Computed values

α-cristobalite SiO2(101) with 4.9 single silanols per nm², O atom (in Cl3H2HfO3Zr; bonded to H and Hf; accepting an H bond from O) of the adsorbed product of the step Hf-O-H* + ZrCl4 → Hf-O-ZrCl3* + HCl (earlier: HfCl4 binds at O-H and loses Cl as HCl, then H2O replaces the grafted group's Cl with OH, releasing HCl (three times)), coverage 0.61 per nm² by r2SCAN on r2SCAN+rVV10 geometries (remark: the product may have lower forms) => Bader charge on O in the ground state -1.31 e, final-state partial charge on O from Bader analysis, including the charge of the core hole -0.77 e, increase in the adsorbate's Bader electron population with the core hole (an overestimate of the charge transfer) 0.15
Si2N2O (space group Cmc21), Ti on Si's site, charge 0 by r²SCAN => Bader charge of one O atom 1.8 Å from the defect center -1.40 e, average net Bader charge of 3 nitrogen atoms at a distance of 1.9 Å from the defect centre -2.05 e, average net Bader charge of 4 silicon atoms at a distance of 3.0 Å from the defect centre 3.13 e, Bader charge of one Si atom 3.1 Å from the defect center 3.13 e, average net Bader charge of 2 nitrogen atoms at a distance of 3.2 Å from the defect centre -2.31 e, average net Bader charge of 2 silicon atoms at a distance of 3.2 Å from the defect centre 3.12 e
wurtzite ZnO, In_{Zn}-Vac_{O} complex, charge +1, atom: O with 3 Zn at 1.99 to 2.00 Å and 1 In at 2.13 Å, 2.1 Å from the defect by r²SCAN (remark: the vacancy's electrons may be shared out unevenly) => ground-state Bader charge of O -1.27 e, shift in the QTAIM atomic charge of O from its value in the defect-free crystal 0.00 e
monoclinic InGaZnO4 (space group P2/m), F_{i}-H_{i} complex, row-ordered Ga/Zn, charge state 0 by r²SCAN => average net Bader charge of 3 oxygen atoms at a distance of 3.0 Å from the defect centre -1.30 e, Bader charge of one Zn atom 3.0 Å from the defect center 1.39 e, Bader charge of one In atom 3.0 Å from the defect center 1.92 e, Bader charge of one Ga atom 3.1 Å from the defect center 1.92 e, Bader charge of one O atom 3.3 Å from the defect center -1.31 e, Bader charge of one O atom 3.4 Å from the defect center -1.27 e
pristine RuAl (110) facet, O atom (bonded to H and C, and to Ru of the surface) of intact adsorbed CF3COOH, adsorption density 1.00 nm⁻² by r2SCAN on r2SCAN+rVV10 geometries => Bader charge on O in the ground state -1.18 e, final-state partial charge on O from Bader analysis, including the charge of the core hole -0.76 e, increase in the adsorbate's Bader electron population with the core hole (an overestimate of the charge transfer) 0.56
p(2×2)-O/Ir(111) (0.25 ML, fcc hollow), surface O atom (bonded to N of the adsorbate; 1.9 Å above the adsorbate-free surface's top heavy atom) beside reacted NF3 (split into NO (with O from the slab, with no bond to the surface) and 3 × F (on Ir)), adsorption density 0.98 nm⁻² by r2SCAN on r2SCAN+rVV10 geometries (remark: other products may be lower) => Bader charge on O in the ground state -0.56 e, final-state partial charge on O from Bader analysis, including the charge of the core hole -0.47 e
bare Cu(111), O atom (in ClMoO2; bonded to Mo, and to Cu of the surface; one of 2 alike) of the adsorbed product of the step MoO2Cl2 → MoO2Cl* + Cl*, coverage 1.14 per nm² by r2SCAN on r2SCAN+rVV10 geometries (remark: the product may have lower forms) => Bader charge on O in the ground state -0.88 e, final-state partial charge on O from Bader analysis, including the charge of the core hole -0.65 e, increase in the adsorbate's Bader electron population with the core hole (an overestimate of the charge transfer) 0.89
hydroxylated bixbyite Y2O3(111) surface with 3.1 bridging OH groups per nm², surface O atom (bonded to H and 3 Y; 0.1 Å below the surface's top heavy atom; one of 3 alike) by r2SCAN on r2SCAN+rVV10 geometries => Bader charge on O in the ground state -1.41 e, final-state partial charge on O from Bader analysis, including the charge of the core hole -1.01 e